Pt-doped Σ5 (310)[001] symmetric tilt grain boundary of bcc Mo, solute at the Mo site with the most free volume, 1 atom per 0.78 nm² by r2SCAN (remark: this method missed its lab check) -> segregation energy from a substitutional site in bulk Mo (negative if bound) -0.91 eV
Re at the coincidence interface of Mo(110) with N-terminated TiN(111), substituting on the most compressed Mo site, one solute atom per 0.98 nm², matched at 14:13 surface cells, rotated by 0.8°, TiN strained by 0.2% and -2.7% by r2SCAN (remark: not checked against measurements; an idealized interface, with no sites tried inside the TiN) -> segregation energy from a substitutional site in bulk Mo (negative if bound) 0.74 eV